First-principles data

At the PBEsol+DMFT at 600 K with no U on the anions level, FeRh₂O₄ in I4₁/amd, #141 (double counting: following, bands: pbesol, kelvin: 600, wavelength: 633) shows an Eg (paramagnetic, DMFT optics) of 0.6 eV, a DMFT-calculated reflectivity R at λ = 633 nm of 29 %, an optical absorption coefficient α at λ = 633 nm (DMFT) of 15.8 per μm, an optical absorption edge of the insulator at α = 5 μm⁻¹ from dynamical mean-field theory of 1.3 eV and a DMFT solar absorptance of a 200 nm film of 76 %.

According to r2SCAN+DMFT at 600 K with no U on the anions, columbite-type nickel metavanadate in Pbcn, #60 (double counting: following, bands: r2scan, kelvin: 600, wavelength: 633) has an Eg (paramagnetic, DMFT optics) of 2.4 eV, a DMFT-calculated reflectivity R at λ = 633 nm of 25 %, an optical absorption coefficient α at λ = 633 nm (DMFT) of 0.0 per μm, an optical absorption edge of the insulator at α = 5 μm⁻¹ from dynamical mean-field theory of 2.4 eV and a DMFT solar absorptance of a 200 nm film of 21 %.

According to r2SCAN+DMFT at 600 K with no U on the anions, Bi2NiMnO6 in P21/c (double counting: following, bands: r2scan, kelvin: 600, wavelength: 633) has an Eg (paramagnetic, DMFT optics) of 1.8 eV, a DMFT-calculated reflectivity R at λ = 633 nm of 26 %, an optical absorption coefficient α at λ = 633 nm (DMFT) of 1.0 per μm, an optical absorption edge of the insulator at α = 5 μm⁻¹ from dynamical mean-field theory of 2.3 eV and a solar absorptance αs of the 200 nm insulating film (DMFT) of 27 %.

According to r2SCAN+DMFT at 600 K with no U on the anions, Nb₃V₃O₈ in P2₁/m, #11 (double counting: following, bands: r2scan, kelvin: 600, wavelength: 633) has an Eg (paramagnetic, DMFT optics) of 1.2 eV, a DMFT-calculated reflectivity R at λ = 633 nm of 34 %, an optical absorption coefficient α at λ = 633 nm (DMFT) of 24.9 per μm, an optical absorption edge of the insulator at α = 5 μm⁻¹ from dynamical mean-field theory of 1.3 eV and a solar absorptance αs of the 200 nm insulating film (DMFT) of 70 %.

At the PBEsol+DMFT at 600 K with no U on the anions level, Fe₃O₅ in C2/c, #15 (double counting: following, bands: pbesol, kelvin: 600, wavelength: 633) (remark: as a metal, which may be false) shows an Eg (paramagnetic, DMFT optics) of 0.0 eV, a DMFT-calculated reflectivity R at λ = 633 nm of 16 %, an optical absorption coefficient α at λ = 633 nm (DMFT) of 13.0 per μm, a conductivity spectral weight from 0 to 0.5 eV in DMFT, normalised to its band-theory value of 21 %, a solar absorptance αs of the smooth metallic surface (DMFT) of 79 % and a T_vis of a 10 nm metal film from DMFT of 73 %.

According to r2SCAN+DMFT at 600 K with no U on the anions, CrTiVO6 in Pc (double counting: following, bands: r2scan, kelvin: 600, wavelength: 633) has an Eg (paramagnetic, DMFT optics) of 1.5 eV, a DMFT-calculated reflectivity R at λ = 633 nm of 27 %, an optical absorption coefficient α at λ = 633 nm (DMFT) of 11.6 per μm, an optical absorption edge of the insulator at α = 5 μm⁻¹ from dynamical mean-field theory of 1.7 eV and a solar absorptance αs of the 200 nm insulating film (DMFT) of 49 %.

At the PBEsol+DMFT at 600 K with no U on the anions level, Bi₂Mn₂O₇ in Fd-3m, #227 (double counting: following, bands: pbesol, kelvin: 600, wavelength: 633) shows an Eg (paramagnetic, DMFT optics) of 1.2 eV, a DMFT-calculated reflectivity R at λ = 633 nm of 29 %, an optical absorption coefficient α at λ = 633 nm (DMFT) of 12.1 per μm, an optical absorption edge of the insulator at α = 5 μm⁻¹ from dynamical mean-field theory of 1.6 eV and a solar absorptance αs of the 200 nm insulating film (DMFT) of 60 %.

According to r2SCAN+DMFT at 600 K with no U on the anions, Pb₂YRuO₆ in C2/m, #12 (double counting: following, bands: r2scan, kelvin: 600, wavelength: 633) (remark: as a metal, which may be false) has an Eg (paramagnetic, DMFT optics) of 0.0 eV, a DMFT-calculated reflectivity R at λ = 633 nm of 24 %, an optical absorption coefficient α at λ = 633 nm (DMFT) of 13.7 per μm, a conductivity spectral weight from 0 to 0.5 eV in DMFT, normalised to its band-theory value of 30 %, a solar absorptance αs of the smooth metallic surface (DMFT) of 75 % and a T_vis of a 10 nm metal film from DMFT of 62 %.

At the r2SCAN+DMFT at 600 K with no U on the anions level, TiNb2V2O6 in Cmcm (double counting: following, bands: r2scan, kelvin: 600, wavelength: 633) shows an Eg (paramagnetic, DMFT optics) of 1.3 eV, a DMFT-calculated reflectivity R at λ = 633 nm of 36 %, an optical absorption coefficient α at λ = 633 nm (DMFT) of 21.2 per μm, an optical absorption edge of the insulator at α = 5 μm⁻¹ from dynamical mean-field theory of 1.5 eV and a solar absorptance αs of the 200 nm insulating film (DMFT) of 64 %.

According to PBEsol+DMFT at 600 K with no U on the anions, CoFe₃Rh₈O₁₆ in P-4m2, #115 (double counting: following, bands: pbesol, kelvin: 600, wavelength: 633) has an Eg (paramagnetic, DMFT optics) of 0.8 eV, a DMFT-calculated reflectivity R at λ = 633 nm of 29 %, an optical absorption coefficient α at λ = 633 nm (DMFT) of 13.7 per μm, an optical absorption edge of the insulator at α = 5 μm⁻¹ from dynamical mean-field theory of 1.5 eV and a DMFT solar absorptance of a 200 nm film of 71 %.

At the r2SCAN+DMFT at 600 K with no U on the anions level, Nb₂VO₄ in Pnnm, #58 (double counting: following, bands: r2scan, kelvin: 600, wavelength: 633) shows an Eg (paramagnetic, DMFT optics) of 1.4 eV, a DMFT-calculated reflectivity R at λ = 633 nm of 33 %, an optical absorption coefficient α at λ = 633 nm (DMFT) of 13.9 per μm, an optical absorption edge of the insulator at α = 5 μm⁻¹ from dynamical mean-field theory of 1.5 eV and a solar absorptance αs of the 200 nm insulating film (DMFT) of 60 %.

At the PBEsol+DMFT at 600 K with no U on the anions level, Fe₂PtO₅ in C2/c, #15 (double counting: following, bands: pbesol, kelvin: 600, wavelength: 633) shows an Eg (paramagnetic, DMFT optics) of 1.1 eV, a DMFT-calculated reflectivity R at λ = 633 nm of 26 %, an optical absorption coefficient α at λ = 633 nm (DMFT) of 12.2 per μm, an optical absorption edge of the insulator at α = 5 μm⁻¹ from dynamical mean-field theory of 1.7 eV and a DMFT solar absorptance of a 200 nm film of 59 %.

According to PBEsol+DMFT at 600 K with no U on the anions, TlFeO₃ in Pnma, #62 (double counting: following, bands: pbesol, kelvin: 600, wavelength: 633) (remark: as a metal, which may be false) has an Eg (paramagnetic, DMFT optics) of 0.0 eV, a DMFT-calculated reflectivity R at λ = 633 nm of 19 %, an optical absorption coefficient α at λ = 633 nm (DMFT) of 11.2 per μm, a conductivity spectral weight from 0 to 0.5 eV in DMFT, normalised to its band-theory value of 32 %, a solar absorptance αs of the smooth metallic surface (DMFT) of 79 % and a T_vis of a 10 nm metal film from DMFT of 72 %.

At the r2SCAN+DMFT at 600 K with no U on the anions level, VWO4 in Cmmm (double counting: following, bands: r2scan, kelvin: 600, wavelength: 633) (remark: as a metal, which may be false) shows an Eg (paramagnetic, DMFT optics) of 0.0 eV, a DMFT-calculated reflectivity R at λ = 633 nm of 24 %, an optical absorption coefficient α at λ = 633 nm (DMFT) of 9.4 per μm, a conductivity spectral weight from 0 to 0.5 eV in DMFT, normalised to its band-theory value of 3 %, a solar absorptance αs of the smooth metallic surface (DMFT) of 78 % and a T_vis of a 10 nm metal film from DMFT of 63 %.

Measurements on FeVO4 (phase I, P-1) find a band gap of 2.1 eV. At the PBEsol+DMFT at 600 K with no U on the anions level, iron vanadate (FeVO₄) in C2/m, #12 (double counting: following, bands: pbesol, kelvin: 600, wavelength: 633) shows an Eg (paramagnetic, DMFT optics) of 1.1 eV, a DMFT-calculated reflectivity R at λ = 633 nm of 23 %, an optical absorption coefficient α at λ = 633 nm (DMFT) of 7.3 per μm, an optical absorption edge of the insulator at α = 5 μm⁻¹ from dynamical mean-field theory of 1.8 eV and a DMFT solar absorptance of a 200 nm film of 55 %.

According to PBEsol+DMFT at 600 K with no U on the anions, crednerite CuMnO₂ (double counting: following, bands: pbesol, kelvin: 600, wavelength: 633) has an Eg (paramagnetic, DMFT optics) of 1.0 eV, a DMFT-calculated reflectivity R at λ = 633 nm of 28 %, an optical absorption coefficient α at λ = 633 nm (DMFT) of 10.4 per μm, an optical absorption edge of the insulator at α = 5 μm⁻¹ from dynamical mean-field theory of 1.3 eV and a solar absorptance αs of the 200 nm insulating film (DMFT) of 63 %.

At the r2SCAN+DMFT at 600 K with no U on the anions level, CrV2O4 in Imma (double counting: following, bands: r2scan, kelvin: 600, wavelength: 633) shows an Eg (paramagnetic, DMFT optics) of 1.5 eV, a DMFT-calculated reflectivity R at λ = 633 nm of 22 %, an optical absorption coefficient α at λ = 633 nm (DMFT) of 6.5 per μm, an optical absorption edge of the insulator at α = 5 μm⁻¹ from dynamical mean-field theory of 1.9 eV and a DMFT solar absorptance of a 200 nm film of 48 %.

According to r2SCAN+DMFT at 600 K with no U on the anions, Ni₃O₄ in Cmmm, #65 (double counting: following, bands: r2scan, kelvin: 600, wavelength: 633) (remark: as a metal, which may be false) has an Eg (paramagnetic, DMFT optics) of 0.0 eV and a DMFT-calculated reflectivity R at λ = 633 nm of 26 %.

At the r2SCAN+DMFT at 600 K with no U on the anions level, YSnRuO₆ in Pna2₁, #33 (double counting: following, bands: r2scan, kelvin: 600, wavelength: 633) (remark: as a metal, which may be false) shows an Eg (paramagnetic, DMFT optics) of 0.0 eV, a DMFT-calculated reflectivity R at λ = 633 nm of 23 %, an optical absorption coefficient α at λ = 633 nm (DMFT) of 7.8 per μm, a conductivity spectral weight from 0 to 0.5 eV in DMFT, normalised to its band-theory value of 11 %, a solar absorptance αs of the smooth metallic surface (DMFT) of 78 % and a T_vis of a 10 nm metal film from DMFT of 63 %.